With r2SCAN+rVV10, we obtain for a 5-layer stack of WSe2 in AbA CaC AcA CbC BcB stacking (sites lettered from the bottom, anions in capitals) a separation of the closest atomic planes of layers 1 and 2 (numbered bottom to top) of 3.281 angstrom, a separation of the closest atomic planes of layers 2 and 3 (numbered bottom to top) of 3.260 angstrom, a separation of the closest atomic planes of layers 3 and 4 (numbered bottom to top) of 3.273 angstrom and a separation of the closest atomic planes of layers 4 and 5 (numbered bottom to top) of 3.266 angstrom. With r2SCAN+rVV10, we obtain for a 5-layer stack of MoS2 in AbA CaC AcA CaC AcA stacking (stacking written from the bottom layer up, anion sites capitalized) a separation of the closest atomic planes of layers 1 and 2 (numbered bottom to top) of 3.097 angstrom, a separation of the closest atomic planes of layers 2 and 3 (numbered bottom to top) of 3.108 angstrom, a separation of the closest atomic planes of layers 3 and 4 (numbered bottom to top) of 3.107 angstrom and a separation of the closest atomic planes of layers 4 and 5 (numbered bottom to top) of 3.115 angstrom.